Compound & Symmetry & Case & Theory & Remark & Result \\
\hline
bare germanium (001) wafer surface, 2×1 reconstructed & - & reaction GeH4(g) → GeH3* + H* (dissociative adsorption; GeH3 goes to the Ge atom and H to the Si atom) at the two atoms of one dimer (bare Ge and bare Si), 2.56 nm² surface cell & r2SCAN+rVV10 & - & r(Ge-Ge), bond formed, in the product geometry 2.43 Å; d(H-Si) of the new bond, product 1.49 Å \\
gaseous Se(OH)(OiPr) & - & name: hydroxo(isopropoxo)selenium & binary-encounter-Bethe (BEB) theory on Hartree-Fock orbitals with an ωB97M-V threshold & not checked against measurements & ionization rate constant K$_{iz}$ for Maxwellian electrons at T$_{e}$ = 2 eV 4e-16 m³/s; ionization rate constant K$_{iz}$ for Maxwellian electrons at T$_{e}$ = 3 eV 2.8e-15 m³/s; ionization rate constant K$_{iz}$ for Maxwellian electrons at T$_{e}$ = 5 eV 1.8e-14 m³/s; ionization rate constant K$_{iz}$ for Maxwellian electrons at T$_{e}$ = 10 eV 9.4e-14 m³/s \\
Rh(cyclo[CH2CH2CHCHCH2CHCHCH])Cp adsorbed on Rh(211) & - & - & r2SCAN+rVV10//rev-vdW-DF2 & the same calculation in rev-vdW-DF2 missed its lab check; some starts fell apart, so it may be short-lived; the slab's lower magnetic state isn't used & ΔE$_{f}$ (vs. Rh(s), CH$_{4}$(g), H$_{2}$(g)) 11.19 eV \\
polar Pca2₁ HfO$_{2}$ containing Zn on 9.38% of cation sites together with compensating O-site vacancies on 4.69% of O sites & - & cell and ions relaxed to zero stress, single Hf$_{29}$Zn$_{3}$O$_{61}$ SQS cell & HSE06 hybrid DFT & not checked against measurements & polycrystalline bulk modulus in the Hill approximation 196 GPa; shear modulus (Voigt–Reuss–Hill average) 91 GPa \\
gaseous CH2ClI⁺ & - & doublet, cation of: chloroiodomethane & ωB97X-D3(BJ) & - & Hirshfeld charge on C 0.00 e; net charge on each H atom from Hirshfeld population analysis 0.11 e; Hirshfeld charge on Cl 0.19 e; Hirshfeld charge on I 0.60 e; net Hirshfeld spin population at the C site 0.01; Hirshfeld spin population ρ$_{spin}$ of each H 0.00 \\
gas-phase reaction Sc(NMe2)3 + NH3 → Sc(NH2)(NMe2)2 + HNMe2 & - & - & PBE0-D3(BJ) & not checked against measurements & enthalpy of reaction at 298 K -0.6 kJ/mol; ΔrS(298 K, 1 bar) 30 J/(mol K) \\
amorphous Al$_{2}$O$_{3}$ surface bearing 7.2 OH groups per nm² & - & H2 adsorbed on a full inhibitor layer of butylphosphonic acid (bound by BuPO3H2 + OH* → PC4H10O3* + H2O; 5.4 per nm²), surface cell area 1.11 nm², p = 10 Pa & transition-state theory on r2SCAN+rVV10 & this method missed its lab check on layers' densities and losses; one patch of a glass that a learned potential made; the reference surface relaxed to a lower form; the slab has a lower form & log₁₀ of the equilibrium fractional surface coverage of the undissociated molecule at 250 °C, reactions excluded -7.9 \\
CoSi$_{2}$ (cobalt disilicide) & Fm$\bar{3}$m, no. 225 & suspended (110)-oriented film, 0.38 nm in thickness,, 2 ML thick & RPBE on rescaled r2SCAN geometries & not checked against measurements & energy per atom relative to the bulk crystal at 0 K 0.602 eV atom⁻¹; energy relative to bulk, normalised to the nominal surface area (T = 0 K) 1.41 J/m² \\
gaseous tetrakis(ethylmethylamido)hafnium (Hf(NEtMe)4) & - & C atom (bonded to 3 H and N; one of 4 alike), free molecule & r2SCAN ΔSCF on r2SCAN+rVV10 geometries & its lab check passed, but lacked some of these elements & C 1s core ionization energy (vacuum-level reference, calibrated using one measured peak) 290.74 eV; ΔE$_{B}$(C 1s) relative to C bound to 4 H in CH$_{4}$(g) -0.11 eV; C 1s XPS shift due to initial-state effects, relative to C with 4 bonded H neighbors in CH$_{4}$ vapor 0.94 eV; C 1s BE shift due to final-state effects, referenced to C with 4 bonded H neighbors in CH$_{4}$ vapor -1.05 eV \\
4H-carborundum & - & complex formed by a Si monovacancy and a Si monovacancy (VSi–VSi), both defect sites at hexagonal (h) Si positions, net magnetization 6 μB in charge state -2 and 5 μB in charge state -3, with charge state -2 in a metastable structure & r2SCAN meta-GGA & the same atoms are lower as another defect; the spin is unsure; the pair isn't bound at some charges; this method missed its lab check & (3−/2−) triple acceptor level above the valence band 1.67 eV; (3−/2−) triple acceptor level below the conduction band 0.94 eV \\
clean RuAl(110) with adsorbed HCl & - & 1.00 intact molecules per nm² & RPBE & the same calculation in r2SCAN+rVV10 missed its lab check; at best metastable, as a reacted form is lower in r2SCAN+rVV10 & adsorption energy (negative if bound) -0.02 eV \\
cubic scandium sesquioxide & Ia$\bar{3}$, no. 206 & interstitial P atom (P$_\text{i}$) & r2SCAN meta-GGA & the guest may have taken a host atom's site & nearest-neighbour distance d$_{NN}$ of P (neighbour: Sc), charge -3 2.26 Å \\
amorphous InGaZnO4 & - & O atom (bonded to 2 Ga and 1 Zn; 3.74 Å from the defect) at an O vacancy holding one H (charge +1; as H on metal; the missing O was bonded to 2 Ga and 1 Zn; nearest metals Ga at 1.8 Å, Zn at 1.8 Å, Ga at 2.9 Å, Zn at 3.8 Å and Ga at 3.9 Å) & HSE06 on r2SCAN geometries & such values missed their lab check; a learned potential made the glass & electric quadrupole coupling constant C_Q of the O-17 nucleus 4.65 MHz \\
CuAl$_{2}$ (copper dialuminide) & I4/mcm, no. 140 & (310) slab, outer planes as cut: Al/Al/Al/Al at depths of 0.0/0.1/1.3/1.4 Å, axes: 6.0 × 6.0 × 4.9 Å & RPBE//rev-vdW-DF2 & not checked against measurements & surface energy σ (at mid-range chemical potentials) 1.05 J/m² \\
slab model of the orthorhombic Pca21 HfO$_{2}$ (010) surface (free-standing, 5 cation layers) & - & c as the polar axis, unpassivated & HSE06 on r2SCAN+rVV10 geometries & not checked against measurements; it may have no barrier to the lower form; only metastable & surface energy σ (mean of both faces) 1.96 J/m²; ΔE vs. bulk monoclinic (P21/c) 717.6 meV per cation; absolute vacuum-level difference between the two surfaces 0.07 eV \\
reaction AlH$_{2}$Br(g) + e⁻ → AlH$_{2}$(g) + Br⁻(g) & - & - & B2GP-PLYP-D3(BJ)//ωB97X-D3(BJ) & not checked against measurements & thermochemical onset at 0 K 1.16 eV \\
the gas-phase reaction Al(C2H5)2(CH3) → AlH(C2H5)(CH3) + C2H4 & - & - & RPBE//PBE0-D3(BJ) & the same calculation in ωB97M-V missed its lab check on main-group barriers & ΔH‡ at 298 K for one step 113.5 kJ/mol \\
adatom of H on free-standing monolayer WS2 (2H) under 2% biaxial tension & - & - & rev-vdW-DF2 & the same atoms are lower as another defect; such values missed their lab check & (0/+) donor level above the valence band 0.87 eV; (0/+) donor level below the conduction band 0.58 eV; (+1/0) charge transition level relative to the vacuum level -4.99 eV \\
La_Hf–V_O pair at the 180° domain wall lying in the (100) plane of the polar o-phase (Pca2₁) of Hf$_{0.5}$Zr$_{0.5}$O$_{2}$ & - & wall retaining the tetragonal pattern and polar-layer alignment, layer-by-layer cation order along [001], q = +1, defect at reduced coordinates (0, 0, 0) and (0.25, -0.25, 0.25) of the nonpolar parent structure, 3-fold oxygen site, 51 Å² of wall per defect & HSE06 on r2SCAN+rVV10 geometries & not checked against measurements; the defect changes its form as the wall passes; the defect's form is only metastable; uncorrected for its images' field, which can attract the wall & abs(ΔE) between the two domains 0.413 eV \\
porous organosilicate glass (SiCOH) with two methyl groups to three Si (modelled as Si27C18O45H54) & - & reaction Si-O + H2 → Si-H + H-O of one molecule with one Si-O bond, at one 1.62 Å bond picked as typical, with the attacked Si bonded to 3 O and 1 C, and the leaving O to 2 Si at an angle of 139° to the bond & PBE0-D3(BJ) on r2SCAN+rVV10 geometries & the same calculation in r2SCAN+rVV10 missed its lab check on reaction energies; the glass is a bond-switching model & energy of reaction from the separated gas molecule and glass, negative when energetically favored 1.17 eV \\
clean In$_{2}$O$_{3}$(111) (bixbyite, space group Ia-3) & - & O atom (in ClMoO2; bonded to Mo, and to In of the surface; one of 2 alike) of reacted MoO2Cl2 (split into ClMoO2 (on In and O) and Cl (on In)), adsorption density 0.56 nm⁻² & HSE06 ΔSCF on r2SCAN+rVV10 geometries & its lab check passed, but had no case like this; other products may be lower & binding energy E$_{b}$ of the oxygen 1s level with respect to the vacuum level of the surface without adsorbates (calibrated to one measured line) 536.51 eV; O 1s BE shift from the substrate signal 1.61 eV \\
one Mo atom on a free-standing graphene monolayer with a divacancy and 4 substitutional O at its rim & - & in the ground-state configuration & r2SCAN+rVV10 & a lower state that displaces an atom of the sheet isn't counted & out-of-plane distance from the center plane of the sheet 0.03 Å; net Bader charge of Mo 1.73 e; local magnetic moment on the Mo atom from Hirshfeld partitioning 1.54 Bohr magnetons; total spin moment M$_{tot}$ 2 Bohr magnetons; minimum Mo–O separation 1.94 Å; minimum Mo–C separation 1.97 Å \\
TiAl$_{3}$ (titanium trialuminide) & I4/mmm, no. 139 & Zn in solid solution, Δμ$_{i}$ ≤ 0 and vacancy E$_{f}$ ≥ 0 as the only bounds on the rich limits, no limits from other compounds & PBEsol on r2SCAN geometries & the same calculation in r2SCAN missed its lab check; this route is in doubt & equilibrium activation energy Q for diffusion via Al vacancies in the Ti-rich limit, measured from its lowest-energy site 2.84 eV; equilibrium activation energy Q for diffusion via Al vacancies in the Al-rich limit, measured from its lowest-energy site 3.38 eV \\
NH$_{2}$ on a-SiO$_{2}$ with 2.1 OSiMe3 and 2.1 OH per nm² & - & coverage 0.69 per nm², reacted: its N on 1 Si, CH3 came loose from the slab, and in the surface 1 Si-C bond opened & rev-vdW-DF2//r2SCAN+rVV10 & not checked against measurements; one small patch, and a learned potential made the glass; the surface is metastable, as it has a lower form; other products may be lower & reactive adsorption energy from the gas (negative if exothermic) -0.93 eV \\